Simulation summary

tetragonal Pt2ZnAl (space group I4/mmm); r2SCAN+rVV10; K_0: 213 GPa
orthorhombic BaIrGe3 (space group Cmmm); r²SCAN; E_f: -0.41 eV atom⁻¹
tetragonal AgInSi2As4 (space group I-4); HSE06; calculated bandgap energy: 0.90 eV
BaHgS2 (space group Pmc21); r2SCAN+rVV10; D_calc: 6.01 g/cm3; energy relative to competing phases: -24 meV per atom; E_coh per atom: 3.68 eV atom⁻¹ [experiment: density 5.92 g/cm³ (measured density)]
trigonal SiB5CP5(10-11) slab (space group P3m1); r2SCAN+rVV10 (remark: may be polar); E_surf: 2.45 J m⁻²
orthorhombic Sn2GeI6 (space group Fdd2); r2SCAN+rVV10; E_f: -0.40 eV atom⁻¹
trigonal ZnGa4As4Te (space group P-3m1); r2SCAN+rVV10; D_calc: 5.45 g/cm3; energy relative to competing phases: 102 meV per atom; E_coh per atom: 3.21 eV atom⁻¹; electronic density of states at the Fermi level N(E_F): 0.21 per eV per atom
rhombohedral CaPoO3(10-14) slab (space group R3c); r²SCAN; E_surf: 0.70 J m⁻²